First-principles data

Sn3PbS2Se2, sheet, +4.5% biaxial strain in its plane / DFT-r2SCAN / theoretical smallest direct gap: 1.606 eV